Calculated properties

Experiment gives TiO2 (phase not stated) an ionisation energy of 7.3 eV. When a (100)-oriented surface of ramsdellite-type titanium(IV) oxide (O termination above Ti, from the bulk band edges) is calculated with r²SCAN, the ionisation energy is 8.20 eV.

We ran HSE06 on a (0001)-oriented surface of Cs₃Cr₂Cl₉ (P6₃/mmc, #194) (Cs termination above 3 Cl, from the bulk band edges) and found that its ionisation energy is 7.52 eV.

When a (010)-oriented surface of BaZnGeSe₄ (Ama2, #40) (Se termination above GeSe₂ (out of ZnGeSe₂), Zn (out of ZnGeSe₂), Se and 2 Ba, from the bulk band edges) is calculated with r2SCAN+rVV10, the ionisation energy is 7.50 eV.

We ran r²SCAN on a (102̄)-oriented surface of SrAlNbO₅ (C2/c, #15) (2 O termination above SrAlNbO, from the bulk band edges) and found that its ionisation energy is 6.96 eV.

When a (101̄4)-oriented surface of škáchaite (CaCo(CO₃)₂) (O termination above O and C, from the bulk band edges) is calculated with HSE06, the ionisation energy is 6.91 eV.

We ran r2SCAN+rVV10 on a (001)-oriented surface of BaCaGeS₄ (P2₁/m, #11) (Ba termination above S, from the bulk band edges) and found that its ionisation energy is 3.58 eV.

When a (100)-oriented surface of RuAsTe (P2₁/c, #14) (Te termination above Ru, from the bulk band edges) is calculated with r²SCAN, the ionisation energy is 5.13 eV.

We ran HSE06 on the (001) surface of low-temperature monoclinic BaBiO3 (P21/c) (ending in O over 2 Ba, from the bulk band edges) and found that its ionisation energy is 2.96 eV.